revTPSS run on L10 MnGa finished: net moment = 1.24 μB per atom
HSE06 run on AlPSe₂S₂ [P222] finished: net moment = 0.00 μB per atom
r2SCAN run on joegoldsteinite (manganese thiochromite) finished: net moment = 0.86 μB per atom [measured: saturation moment per atom = 0.181 μB (spinel, 4.2 K, at 10 kOe)]
r2SCAN run on Fe₅Co [Cmmm] finished: net moment = 2.51 μB per atom
r2SCAN run on B19 MoIr finished: net moment = 0.00 μB per atom
r2SCAN run on YTaC₂ [R3̄m] finished: net moment = 0.00 μB per atom
r2SCAN run on Zn₄SeS₃ [R3m] finished: net moment = 0.00 μB per atom
r2SCAN run on pyrochlore yttrium ruthenate (remark: the magnetic order is undecided) finished: net moment = 0.00 μB per atom
r²SCAN+rVV10 run on B1 calcium selenide finished: net moment = 0.00 μB per atom
r2SCAN run on Y₂Ni₂Ga₇Ge [Amm2] finished: net moment = 0.00 μB per atom
r2SCAN run on Ni₃Cu₁₃ [Im3̄m] finished: net moment = 0.00 μB per atom
rev-vdW-DF2 run on CaIn₂F₄ [I4/mmm] finished: net moment = 0.00 μB per atom
r2SCAN run on Ni₂Sb₃ [R3̄c] finished: net moment = 0.00 μB per atom
HSE06 run on CuSc₅S₈ [F4̄3m] finished: net moment = 0.00 μB per atom
r2SCAN run on MgIn2GeN4 [Pc] finished: net moment = 0.00 μB per atom
r²SCAN+U+rVV10 run on Ni₄(PO₄)₃ [I4̄2d] (remark: the magnetic order is undecided) finished: net moment = 0.37 μB per atom
r2SCAN run on MgNi₆As₄ [P6̄m2] finished: net moment = 0.00 μB per atom
r2SCAN run on CeTiGe [P4/nmm] finished: net moment = 0.85 μB per atom
r2SCAN run on Co2Si-type distrontium germanide finished: net moment = 0.00 μB per atom
r2SCAN run on scheelite-type scandium vanadate finished: net moment = 0.00 μB per atom
r2SCAN run on Zr₄Zn₂O [Pbam] finished: net moment = 0.00 μB per atom
r2SCAN run on CrB4 [Im-3m] finished: net moment = 0.00 μB per atom
r2SCAN run on CeNiGa₆ [P4/mmm] (remark: the magnetic order is undecided) finished: net moment = 0.00 μB per atom
r²SCAN+U run on Hf₂MoO₆ [P1̄] (remark: the magnetic order is undecided) finished: net moment = 0.22 μB per atom
r2SCAN run on SrMn7O12 [Im-3] finished: net moment = 1.35 μB per atom
r²SCAN+rVV10 run on HgCdTeS [R3m] finished: net moment = 0.00 μB per atom
LDA run on Mo₂GaC MAX phase [P6₃/mmc] finished: net moment = 0.00 μB per atom
r²SCAN+U run on K₂MnV₂O₇ [P4̄2₁m] finished: net moment = 0.00 μB per atom
r²SCAN+U run on Li₃FeIn₂O₆ [C2/m] finished: net moment = 0.00 μB per atom
r2SCAN run on ThPb [Fm-3m] finished: net moment = 0.00 μB per atom
r²SCAN+rVV10 run on Mg₂OsH₄ [Cmcm] finished: net moment = 0.00 μB per atom
r2SCAN run on Mg₇In₅ [P4/mmm] finished: net moment = 0.00 μB per atom